Computed values

r2SCAN+rVV10 gives a T-phase (P42/nmc) Hf$_{0.5}$Zr$_{0.5}$O$_2$ (112) film with 8 layers of metal ions and vacuum on both sides (indexed on a 3.6 × 3.6 × 5.2 Å cell, Hf and Zr in alternate planes, with 3 × (O added as a peroxide) on each face per 37 Å² cell) (remark: not checked against measurements; it may have no barrier to the lower form; only metastable) a surface stress along the 5.06 Å cell edge (tensile positive) of -1.54 N/m, a surface stress f$_⊥$ (perpendicular to the 5.06 Å cell edge, positive for tension) of 2.75 N/m and a magnitude of the surface shear stress along the 5.06 Å cell edge of 0.13 N/m.
r2SCAN+rVV10 gives a substrate-free ZrO$_2$ film with a thickness of 2 cation layers, cut parallel to the (001) plane of the polar Pca21 crystal (polar axis c, with 2 H2O taken up on each face and 1 × (H⁺ taken off on the positive face and H⁺ added on the negative face) per 27 Å² cell) (remark: not checked against measurements) a surface stress along the 5.06 Å cell edge (tensile positive) of 0.01 N/m, a surface stress f$_⊥$ (perpendicular to the 5.06 Å cell edge, positive for tension) of -1.16 N/m and a magnitude of the surface shear stress along the 5.06 Å cell edge of 0.40 N/m.